Computed values

the reaction Ir(CH2CHCH2)(CO)3(g) + Al(C2H5)3(g) → IrAl(s) + 5/6 CH3CHCH2(g) + 13/4 C2H4(g) + 3 CO(g) + H2(g)
functional: CCSD(T) with measured sublimation enthalpies and rev-vdW-DF2's formation energy of the solid
enthalpy change of the reaction at 298 K: 1.29 eV

reaction 3 Rh(C2H4)2Cp(g) + 8 SiH3Cl(g) → Rh3Si4(s) + 3 CpH(g) + 4 SiCl2(g) + 6 C2H4(g) + 21/2 H2(g)
functional: CCSD(T) with measured sublimation enthalpies and rev-vdW-DF2's formation energy of the solid
enthalpy change of the reaction at 298 K: 0.47 eV

reaction 2/3 Al(CH3)3(g) + MoO2Cl2(g) → Mo(s) + 2/3 AlCl3(g) + 2 CO(g) + 3 H2(g)
functional: CCSD(T) with measured sublimation enthalpies
enthalpy change of the reaction at 298 K: 0.33 eV

reaction WOCl4(g) + 10 SiH3Cl(g) → WSi2(s) + 7 SiCl2(g) + SiO(g) + 15 H2(g)
functional: ωB97M-V with measured sublimation enthalpies and rev-vdW-DF2's formation energy of the solid
remark: this method missed its lab check
enthalpy change of the reaction at 298 K: 6.73 eV

reaction Ru(cod)(CO)3(g) + 10 H2(g) → Ru(s) + 3 CO(g) + 8 CH4(g), cod: 1,5-cyclooctadiene
functional: ωB97M-V with measured sublimation enthalpies
remark: this method missed its lab check
enthalpy change of the reaction at 298 K: -6.57 eV

conversion of PtF6(g) + 3 H2(g) into elemental Pt(s) + 6 HF(g)
functional: ωB97M(2) with measured sublimation enthalpies
remark: the same calculation in ωB97M-V missed its lab check
enthalpy change of the reaction at 298 K: -10.77 eV

the reaction 2 PtCl2(CO)2(g) + 4 Si2Cl6(g) → Pt2Si(s) + 7 SiCl4(g) + 4 CO(g)
functional: ωB97M(2) with measured sublimation enthalpies and rev-vdW-DF2's formation energy of the solid
remark: the same calculation in ωB97M-V missed its lab check
enthalpy change of the reaction at 298 K: -5.11 eV

reaction IrH(PF3)4(g) + 1/2 Si2Cl6(g) + H2(g) → IrSi(s) + 4 PF3(g) + 3 HCl(g)
functional: CCSD(T) with measured sublimation enthalpies and rev-vdW-DF2's formation energy of the solid
enthalpy change of the reaction at 298 K: 3.27 eV